Calculated properties

| Compound | System | Theory | Remark | Result |
|---|---|---|---|---|
| polar o-phase (Pca21) HfO2 (101) film with 8 layers of metal ions and vacuum on both sides | c as polar axis, positive polar surface decorated with F⁻ and negative one with H⁺, areal density 1 per 36 Å² each | r²SCAN+rVV10 | not checked against measurements | average bond distance in metal layer 7 counting from the positively polarised surface 2.124 Å; average bond distance in metal layer 8 counting from the positively polarised surface 2.065 Å |
| polar o-phase (Pca21) Hf0.5Zr0.5O2 (101) film with 16 layers of metal ions and vacuum on both sides | polar c axis, layer-by-layer Hf/Zr ordering, no adsorbates | r²SCAN+rVV10 | not checked against measurements; it may have no barrier to the lower form; only metastable | average bond distance in metal layer 7 counting from the positively polarised surface 2.127 Å; average bond distance in metal layer 8 counting from the positively polarised surface 2.127 Å; average bond distance in metal layer 9 counting from the positively polarised surface 2.127 Å; average bond distance in metal layer 10 counting from the positively polarised surface 2.127 Å; average bond distance in metal layer 11 counting from the positively polarised surface 2.127 Å; average bond distance in metal layer 12 counting from the positively polarised surface 2.125 Å |